Ni2HfSi3 (I4/mmm) / DFT-r2SCAN / Δω = ω(compressed) − ω_0 of the highest Raman-active mode at 1% linear compression 24.8 cm⁻¹
Pd2LaGeSb (P4/nmm) / r²SCAN+rVV10 / Δω = ω(compressed) − ω_0 of the highest Raman-active mode at 1% linear compression 14.2 cm⁻¹
BeCdSi2P4 (I-4) / DFT-r2SCAN / Δω = ω(compressed) − ω_0 of the highest Raman-active mode at 1% linear compression 22.0 cm⁻¹
CaCo2Si2 (I4/mmm) / DFT-r2SCAN / Δω = ω(compressed) − ω_0 of the highest Raman-active mode at 1% linear compression 13.4 cm⁻¹
La2Ni4ZnSi3 (P-4m2) / DFT-r2SCAN / Δω = ω(compressed) − ω_0 of the highest Raman-active mode at 1% linear compression 16.5 cm⁻¹
molybdenum digermanide (Pnma) / DFT-r2SCAN / Δω = ω(compressed) − ω_0 of the highest Raman-active mode at 1% linear compression 15.2 cm⁻¹
InGeTe (R-3m) / r²SCAN+rVV10 / Δω = ω(compressed) − ω_0 of the highest Raman-active mode at 1% linear compression 3.07 cm⁻¹
TiGeSb (P4/nmm) / r²SCAN+rVV10 / Δω = ω(compressed) − ω_0 of the highest Raman-active mode at 1% linear compression 14.7 cm⁻¹